DFT results

Ti at the (20-21)[1-210] symmetric tilt grain boundary in hcp Ru (GB solute coverage = 1.39 atoms nm⁻²) was studied in DFT-PBEsol (remark: the same calculation in r2SCAN missed its lab check), where its strongest-binding-site segregation energy, relative to the most stable site in bulk Ru (negative if bound) equals -0.50 eV.